Computed values

[GGA-PBEsol] BaSrO4 [No. 65], ε_biax = -0.5% in the (100) plane: minimum optical phonon frequency ω_min at the Γ point (imaginary modes negative) = -136.4 cm^-1, average electronic part of the relative permittivity = 3.543, n∞ (orientational average) = 1.882
[MACE-MPA-0 (machine-learned potential)] LiMgRhH6 [No. 216]: minimum optical phonon frequency ω_min at the Γ point (imaginary modes negative) = -81.89 cm^-1